Simulation summary

Q: What does PET-OMAD-S+D3(BJ) (machine-learned potential) give for KLi2BN2 (I4/mmm)?
A: The bulk modulus is 69 GPa.